With B3LYP-D4/C-PCM, we obtain for the third transition state (TS3) in the mechanism by which HF breaks the In–As bond of In(OH)2(H2O)-AsH2 (a cluster representing InAs) in water (2 further explicit waters, etchant at 1 mol/L, a path on which the metal first binds the new group; at this point: In-As breaks) an In–As_LG distance (LG: leaving group) of 3.649 Å and a magnitude of the imaginary frequency ν‡ of 40 cm^-1. Calculations on the third intermediate in the aqueous oxidation of the In-As bond of In(OH)2(H2O)-AsH2 (a cluster model of InAs) by H2O2 (no further explicit waters, etchant at 1 mol/L, multistep oxidation; at this point: with the bond whole and a new group other than water on the metal after the oxidant has split) with B3LYP-D4/C-PCM yield an In–As_LG distance (LG: leaving group) of 2.868 Å.